DFT results

Q: What does PBEsol give for a neutral Hᵢ center in AgBa₂Pd₃Sb₄ [P-4m2, no. 115] (simulation box of 30 atoms)?
A: The mean density of states in a window of roughly ±0.4 eV centred on EF is 0.401 states/eV per atom.

Task: estimate the rVV10 result for an As_{Ge} center (5-fold site) in Ge₃Ni₂Zr [I4/mmm, no. 139] (1 out of 12).
Answer: mean density of states in a window of roughly ±0.4 eV centred on EF 0.398 states/eV per atom

Q: What does r2SCAN+D3(BJ)-ATM+SOC give for MgScSe₂ [P-3m1, no. 164]?
A: The mean density of states in a window of roughly ±0.4 eV centred on EF is 0.343 states/eV per atom.

Task: estimate the HSE06 result for a neutral Oᵢ center in La₃Sb₄Y [Cmmm, no. 65] (simulation box of 32 atoms).
Answer: mean density of states in a window of roughly ±0.4 eV centred on EF 0.085 states/eV per atom

Q: What does r2SCAN give for a Lu_{La} center (next to 3 As, 2 Bi and 1 Te) in As₃BiLa₆Te₂ [P-1, no. 2] (1 out of 18)?
A: The mean density of states in a window of roughly ±0.4 eV centred on EF is 0.374 states/eV per atom.

Q: What does r2SCAN+D3(BJ) give for CuIr₂Zn₃ [P2/m, no. 10]?
A: The mean density of states in a window of roughly ±0.4 eV centred on EF is 0.234 states/eV per atom.

Q: What does HISS give for an Au_{Zn} center (11-fold site) in LaPt₄Zn₆ [P-6m2, no. 187] (1 out of 18)?
A: The mean density of states in a window of roughly ±0.4 eV centred on EF is 0.305 states/eV per atom.

Task: estimate the r2SCAN+SOC result for a neutral v_{V} center in HfPV₂ [Cmcm, no. 63] (simulation box of 24 atoms).
Answer: mean density of states in a window of roughly ±0.4 eV centred on EF 0.679 states/eV per atom